Calculated properties

LDA gives wurtzite-type Al₀.₇₅Sc₀.₂₅N with boron substituted on 4.17% of the cation sites (stress-free, one quasi-random Al34Sc12B2N48 cell, lowest unconstrained path found for polarization reversal in 48 formula units) (remark: not checked against measurements) an activation barrier for ferroelectric switching of 65.0 meV per formula unit. RPBE//r²SCAN+rVV10 predicts that the reaction Hf(NMe2)4 → Hf(NMe2)3* + NMe2* (dissociative adsorption) on Ru(0001) clean surface (1.01 nm² cell) (remark: r2SCAN+rVV10 missed its lab check on barriers; crowded by its periodic images) has a barrier height referenced to the adsorbed state of 0.64 eV, a transition-state energy relative to the separated reactants of 1.00 eV, an activation energy of the reverse reaction of 0.08 eV and an overall reaction barrier, maximum energy rise from any state to a subsequent state of 1.00 eV. r²SCAN-D4//ωB97X-D3(BJ) predicts that the gas-phase dissociative electron attachment e⁻ + tmeda → CH3NCH2CH2N(CH3)2 + CH3⁻ (parent molecule: tetramethylethylenediamine) (remark: not checked against measurements) has a 0 K thermochemical limit for the reaction of 2.98 eV. rev-vdW-DF2 gives the reaction HCOOH* + Cl* → HCOO* + HCl* on Mo(110) precovered with 5.3 Cl per nm² (1.12 nm² cell) (remark: not checked against measurements; the layer rearranges into a higher form than its reference, and a lower one may exist; an adsorbed state may be short-lived) an energy of reaction with all species adsorbed separately of 0.63 eV. PBE0-D3(BJ) gives gaseous WCl4 an E(BS singlet) − E(triplet) of 31.6 kJ mol⁻¹. r²SCAN+rVV10 predicts that polar orthorhombic ZrO₂ (Pca2₁) with N on 3.12% of anion sites, charge-compensated by vacancies on 1.56% of O sites ((001) film at -2% biaxial strain, Zr32O61N2 cell) has an ECN(Zr) of 6.7, a mean bond length at Zr sites of 2.131 Å, an ECN(O) of 3.4, a mean bond length at O sites of 2.129 Å, an ECN(N) of 3.9 and a mean bond length at N sites of 2.124 Å. scalar-relativistic r²SCAN gives an isolated neutral Sc–I atom pair (lowest electronic state found) an energy of the second-lowest electron configuration found relative to the lowest at r = 0.3 Å of 0.29 eV, an energy of the second-lowest electron configuration found relative to the lowest at r = 0.35 Å of 0.60 eV, an energy of the second-lowest electron configuration found relative to the lowest at r = 0.45 Å of 0.18 eV, an energy of the second-lowest electron configuration found relative to the lowest at r = 1 Å of 0.28 eV, an energy of the second-lowest electron configuration found relative to the lowest at r = 1.1 Å of 0.40 eV and an energy of the second-lowest electron configuration found relative to the lowest at r = 1.2 Å of 0.43 eV. r²SCAN ΔSCF on r²SCAN+rVV10 geometries gives wurtzite (B4) ZnO with a bare (101̄0) surface a vacuum-referenced O 1s XPS binding energy of the interior component at a depth of roughly 5 Å (calibrated to a single measured peak) of 535.47 eV. PBE0-D3(BJ)/SMD//B3LYP-D4 predicts that aqueous Si–N bond cleavage in SiF₃-NHSiH₃ (Si3N4 cluster model) by H2O with the assistance of H₂SO₄ (3 further explicit waters, etchant at 1 mol/L, its parts already together, associative path) (remark: this method missed its lab check; rough, as its top isn't a saddle; ωB97M-V's Si-N barriers are far below those from measured etch rates) has a maximum Gibbs energy rise from the reactants or any minimum to a later transition state at 25 °C of 48.1 kJ mol⁻¹ and a log10 k (Eyring, per bond, k in s⁻¹, 25 °C, 1 M preassociated etchant) of 4.4. r²SCAN gives an Al atom (bonded to 4 O at 1.69 to 1.81 Å; 5.4 Å into the amorphous Al2O3 from the electrode's outer plane) in a stack of amorphous Al₂O₃ film with W(110) top and bottom electrodes and 6.2 × 10¹⁴ cm⁻² of extra oxygen (remark: one small model of the interface; the stack has a lower, rebuilt form) a ground-state net Bader charge on the aluminum atom of 2.57 e and an increase in electron population on the core-hole atom from states within about 1 eV of the Fermi energy of 0.01. r²SCAN predicts that polar orthorhombic (Pca21) Hf0.5Zr0.5O2 with Si on 6.25% of the cation sites (clamped to the polar phase's (111) plane at 0% biaxial strain, in its own lowest orientation, one quasi-random Hf15Zr15Si2O64 cell) (remark: not checked against measurements) has a total energy difference with respect to the Pca2_1 ferroelectric film of 0.0 meV per formula unit. HSE gives interstitial Cu in 4H-SiC [P63mc] (in the lowest form on its migration path) (remark: a rival form or path lies close; not checked against measurements) a relaxation volume ΔV_rel of the +1 charge state, Fermi energy at the valence band edge of 10.1 Å³ and a relaxation volume ΔV_rel of the +1 charge state, Fermi energy at the conduction band edge of 10.5 Å³. r²SCAN ΔSCF on r²SCAN+rVV10 geometries predicts that an N atom (in a molecule with no bond to the surface; bonded to 2 C and Hf; one of 4 alike) of intact adsorbed Hf(NEtMe)4 on amorphous SiO2 with 4.1 Si-CH3 per nm² (coverage 0.69 per nm²) (remark: its lab check passed, but had no case like this; one small patch, and a learned potential made the glass) has a N 1s core-level binding energy (CLBE, from the surface's pre-adsorption vacuum level, aligned to one measured peak) of 402.09 eV. r²SCAN+rVV10 predicts that the reaction SiHCl3(g) → SiHCl2* + Cl* (dissociative adsorption; SiHCl2 goes to the As atom and Cl to the Si atom) at the two atoms of one dimer (bare Si and bare As) on otherwise H-covered Si(001) with a (2×1) reconstruction (2.36 nm² cell) (remark: this method missed its lab check on barriers) has a barrier height referenced to the adsorbed state of 0.94 eV, a transition-state energy relative to the separated reactants of 0.61 eV, an activation energy of the reverse reaction of 0.98 eV and an overall reaction barrier, maximum energy rise from any state to a subsequent state of 0.94 eV. rev-vdW-DF2 gives Ru substituting for one Si atom at a depth of 2.7 Å in Si-terminated IrSi(011) (axes b < a < c) (remark: this method missed its lab check on pure metals; a whole plane shifted sideways, so it may depend on the slab's size; reference state: a whole plane shifted sideways, so it may depend on the slab's size) an E_seg (vs. equivalent site 4.5 Å deep, negative when this site is preferred) of 0.33 eV. r²SCAN on r²SCAN+rVV10 geometries predicts that a Cl atom (bonded to Mo) of intact adsorbed MoOCl4 on bare RuAl(110) (coverage 1.00 per nm²) (remark: at best metastable, as a reacted form is lower; a charge-transfer final state, so the main line may lie higher) has a Bader atomic charge q(Cl) in the core-hole final state, hole charge counted of 0.02 e and a ΔN_Bader of the adsorbate (core-hole state minus ground state, overestimates charge transfer) of 0.87. r²SCAN+rVV10 gives initially bare W(110), after adsorbing 3.5 O per nm² (0.85 nm² cell) (remark: this method missed its lab check on level shifts) a vacuum level relative to the Fermi level of 4.84 eV and a work function change relative to the unmodified surface of -0.09 eV. r²SCAN gives an O atom (bonded to 2 Ga and 1 Zn; 3.84 Å from the defect) at interstitial H (charge -1; as a hydroxyl; nearest metals Ga at 2.4 Å, In at 2.7 Å, In at 2.8 Å, Ga at 3.1 Å and Zn at 3.4 Å) in amorphous phase of In-Ga-Zn-O with 1:3:2 cation stoichiometry (remark: such values missed their lab check; a learned potential made the glass; metals trap two of the electrons, and in HSE06 such forms are almost never as stable as charge +1) a ¹⁷O QCC (C_Q) of 5.72 MHz and an asymmetry parameter η of the electric field gradient tensor of 0.07. r²SCAN predicts that the 24 Ga atoms in amorphous InGaZnO4 of low density (4.75 g/cm³) (defect-free, quenched sample 6) (remark: not checked against measurements; a learned potential made the glass) has a Ga 1s XPS binding energy shift from the all-Ga average (initial-state approximation, mean of the 22 sites coordinated to 4 O) of 0.02 eV. HISS gives an O vacancy with added H near the interface of amorphous Al2O3 on amorphous In3GaZn2O8 (0.4 Å into the amorphous In3GaZn2O8 from interface 1) (remark: one site in one model; not checked against measurements) a dissociation energy for release of a free H atom, defect charge q = +1 in both initial and final states of 3.57 eV. HSE predicts that S interstitial impurity inside a free-standing trigonal-prismatic (2H) MoS₂ monolayer (remark: a charge is only barely stable) has a thermodynamically stable charge state with the Fermi level at mid-gap of 0.00 e, an upper limit of the stable charge-state range of 2 e and a most negative thermodynamically stable charge of -1 e. r²SCAN+rVV10//rev-vdW-DF2 gives SiH₃F(ads) → SiH₃(ads) + F(ads) on the Ir(211) surface (remark: the same calculation in rev-vdW-DF2 missed its lab check; the path may rise further; it probably has a faster way to split; only an estimate, as no saddle converged; a reactant or product has no intact minimum; further bonds break past the saddle) an ETS − EIS, with the adsorbed reactant as initial state of 0.11 eV and a saddle-point energy with respect to the gaseous reactant of -0.35 eV. ωB97M-V//ωB97X-D3(BJ) predicts that gaseous BMe2(OCH2CF3) (name: dimethyl(2,2,2-trifluoroethoxy)borane) (remark: not checked against measurements) has an ionization energy without geometry relaxation of 10.84 eV and an adiabatic ionization potential of 9.92 eV. RPBE//rev-vdW-DF2 gives the reaction cyclo[CH(SiH2)CHCHCHCH]* → (Cp)* + SiH2* on Si-terminated NbSi2(10-12) an ETS − EIS, with the adsorbed reactant as initial state of 0.86 eV. rev-vdW-DF2 gives the band of the antisymmetric deformation of GeH3 bonded to Ge (2 modes per cell) at the reacting site before the step GeH3* → GeH* + H2(g) (at two bonded surface atoms (Ge-GeH3 and Ge-H)) on otherwise H-passivated (110) surface of Ge (1.4 nm² cell) an ω_harm (intensity-weighted mean) of 841 cm^-1. harmonic transition-state theory on optB88-vdW//rev-vdW-DF2 predicts that Rh(CH₂CHCH₂)₂(ads) → Rh(CH₂CHCH₂)(CH₂CHCH)(ads) + H(ads) on the Rh(111) surface (remark: the same calculation in rev-vdW-DF2 missed its lab check on barriers) has a log10 of the forward rate constant in s⁻¹ at 200 °C of 8.8, a log10 of the forward rate constant in s⁻¹ at 300 °C of 9.4, a log10 of the forward rate constant in s⁻¹ at 400 °C of 9.9 and a log10(k_rev/s⁻¹) at 300 °C, per site at unit coverages of 5.4. RPBE predicts that a single ruthenium adatom on copper (111) subjected to 3% in-plane biaxial compression (remark: the same calculation in r2SCAN+rVV10 missed its lab check on metal adatoms) has an energy of adsorption from the free atom (negative for stable adsorption) of -2.701 eV. ωB97M-V//ωB97X-D3(BJ) gives gaseous PHBr⁻ (anion of: bromohydridophosphorus) a ground state multiplicity M of 1. HSE06 on r²SCAN+rVV10 geometries gives layered h-GaN (constrained flat) with 6.25 cat.% Ca and charge-compensating nitrogen vacancies (2.08% of N sites) (stress-free, one quasi-random Ga45Ca3N47 cell) (remark: not checked against measurements) a valence-band maximum relative to that of the wurtzite phase, aligned at the anions of 0.44 eV and a shift of the conduction band minimum from its wurtzite-phase value, referenced to the anions of 0.06 eV. r²SCAN+rVV10 gives a freestanding ZrO₂ thin film with (111) surfaces and 5 cation layers derived from the cubic P4̄3m structure (with 2 × (O replaced by NH) on each face per 45 Å² cell) (remark: not checked against measurements; the film left that phase as it relaxed, and what it became depends on the search) an excess stress per surface in the direction of the 7.22 Å cell edge (positive values tensile) of 4.08 N/m, an excess stress per surface transverse to the 7.22 Å cell edge (positive values tensile) of 5.04 N/m and a magnitude of the excess shear force per unit length per face along the 7.22 Å cell edge of 0.82 N/m. r²SCAN on r²SCAN+rVV10 geometries predicts that a Si atom (in Cl2Si; bonded to 2 Cl, and to 2 Co of the surface) of reacted SiH2Cl2 (split into Cl2Si (on Co) and 2 × H (on Co)) on clean Co(0001) surface (coverage 1.19 per nm²) (remark: other products may be lower) has a net Bader charge of the silicon atom in the ground state of 1.61 e, a Bader atomic charge q(Si) in the core-hole final state, hole charge counted of 0.77 e and a ΔN_Bader of the adsorbate (core-hole state minus ground state, overestimates charge transfer) of 1.41. a collision-limit estimate on CCSD(T)//PBE0-D3(BJ) predicts that the gas-phase reaction CoCl2(PH3) → CoCl2 + PH3 (remark: not checked against measurements) has a log10 of an upper bound on the high-pressure rate constant in s⁻¹ at 200 °C of 9.2, a log10 of an upper bound on the high-pressure rate constant in s⁻¹ at 300 °C of 10.4 and a log10 of an upper bound on the high-pressure rate constant in s⁻¹ at 400 °C of 11.2.